Relaxed structures from a DFT study of C on O's site next to Ta on Hf's site in HfO2 (P21/c); on the O site with 3 Hf at a mean 2.08 Å

They can include metastable forms, forms that only their symmetry keeps from distorting, and reference structures, such as a clean host or a free molecule. Many lattices were held, and may come from another functional. Learned potentials proposed many of the starting structures, and made any amorphous part.

A supercell with the defect (1 C, 47 Hf, 95 O and 1 Ta atoms, charge +2, net moment 1 μB), relaxed in HSE06:
144
Lattice="-4.2489 10.3633 -5.2169 4.2489 10.3633 5.2169 11.0918 -5.1816 -5.2374" pbc="T T T"
Ta 7.582 5.25 -8.969
O 6.208 6.441 -7.961
O 6.686 3.887 -7.693
O 6.631 9.027 -7.742
O 8.701 6.373 -7.453
O 8.473 11.242 -7.051
O 8.49 0.898 -7.05
O 3.376 6.07 -7.043
Hf 5.064 10.162 -6.763
Hf 5.045 4.959 -6.722
Hf 7.304 2.373 -6.292
Hf 2.187 7.57 -6.313
Hf 7.264 7.633 -6.3
O 9.054 -1.733 -6.027
O 3.887 3.466 -6
O 8.969 3.584 -6.021
O -1.221 8.654 -6.009
O 3.907 8.655 -6.019
O 8.99 8.684 -6.026
O 10.849 1.255 -5.358
O 10.854 6.42 -5.377
O 5.74 6.45 -5.353
O 10.999 -3.98 -5.318
O 5.742 1.251 -5.333
O 0.618 6.458 -5.338
O 0.619 11.643 -5.316
O 5.734 11.606 -5.343
O 10.849 11.62 -5.35
O 6.196 3.921 -5.106
O 1.094 9.116 -5.107
O 6.236 9.081 -5.128
O 8.124 6.769 -4.599
O 8.068 1.71 -4.454
O 2.939 6.884 -4.427
O 8.04 12.049 -4.449
O 2.946 12.082 -4.434
Hf 9.764 2.82 -4.152
Hf -0.484 7.975 -4.16
Hf 9.767 7.98 -4.17
Hf 9.709 13.117 -4.156
Hf 9.769 -2.366 -4.146
Hf 4.639 2.794 -4.126
Hf 4.639 7.974 -4.136
Hf -0.366 13.218 -4.058
Hf 4.661 13.175 -4.141
Hf 6.866 0.216 -3.707
Hf 12.004 0.226 -3.715
Hf 1.762 5.401 -3.704
Hf 6.875 5.384 -3.709
Hf 11.984 5.399 -3.721
Hf 1.792 10.586 -3.711
Hf 6.863 10.564 -3.691
Hf 11.979 10.572 -3.71
Hf 6.881 15.759 -3.71
C -2.239 12.025 -3.563
O 8.585 -0.887 -3.429
O 3.445 4.268 -3.366
O 8.568 4.275 -3.392
O 8.563 9.433 -3.404
O -1.779 9.469 -3.418
O 3.476 9.475 -3.412
O 3.486 14.67 -3.409
O 8.604 14.65 -3.402
O 10.432 6.521 -2.752
O 5.301 1.33 -2.72
O 10.418 1.342 -2.745
O 0.198 6.511 -2.734
O 5.299 6.491 -2.73
O 0.262 11.691 -2.714
O 5.308 11.688 -2.727
O 10.418 11.716 -2.729
O 5.323 16.881 -2.735
O 5.785 -1.325 -2.502
O 0.666 3.842 -2.508
O 5.778 3.845 -2.502
O 10.9 3.856 -2.526
O 0.611 9.028 -2.514
O 5.786 9.016 -2.511
O 10.902 9.038 -2.509
O 0.696 14.218 -2.489
O 5.799 14.207 -2.505
O 7.652 6.11 -1.875
O 7.62 0.888 -1.838
O 2.49 6.022 -1.795
O 12.746 6.062 -1.841
O 2.522 11.224 -1.808
O 7.628 11.247 -1.835
O 2.526 16.43 -1.827
O 2.473 0.882 -1.728
Hf 4.214 -0.199 -1.513
Hf 4.21 4.946 -1.513
Hf -0.909 4.985 -1.532
Hf 9.334 4.971 -1.541
Hf -0.829 10.128 -1.541
Hf 4.225 10.143 -1.524
Hf 9.328 10.136 -1.533
Hf -0.901 15.349 -1.524
Hf 4.237 15.33 -1.537
Hf 1.287 2.44 -1.157
Hf 6.447 2.386 -1.093
Hf 11.532 2.372 -1.114
Hf 1.337 7.542 -1.086
Hf 6.444 7.557 -1.095
Hf 11.559 7.557 -1.103
Hf 1.352 12.731 -1.082
Hf 6.433 12.727 -1.085
Hf 1.341 17.894 -1.102
O 8.157 3.484 -0.798
O 13.266 3.452 -0.822
O 3.044 8.634 -0.814
O 8.145 8.671 -0.781
O 3.049 13.834 -0.806
O 3.011 3.395 -0.704
O 4.875 6.448 -0.123
O 10.008 6.443 -0.127
O 4.87 11.62 -0.111
O 0.267 3.9 0.115
O 10.479 3.92 0.098
O 5.386 3.959 0.088
O 0.24 9.102 0.089
O 5.354 9.112 0.117
O 10.478 9.099 0.102
O 0.226 14.276 0.115
O 5.352 14.298 0.107
O 0.214 19.449 0.125
O 2.06 6.917 0.794
O 7.203 6.893 0.774
O 12.349 6.863 0.765
O 2.066 12.083 0.795
O 7.176 12.065 0.808
O 2.068 17.244 0.781
Hf 3.793 7.98 1.071
Hf 8.902 8.001 1.081
Hf 3.777 13.173 1.063
Hf 6.035 5.415 1.512
Hf 6.003 10.57 1.538
O 2.663 4.382 1.797
O 2.611 9.491 1.799
O 7.712 9.492 1.835
O 2.606 14.675 1.812
O 4.458 6.519 2.492
O 4.431 11.71 2.497
O 4.911 9.028 2.73
Hf 3.332 10.128 3.655
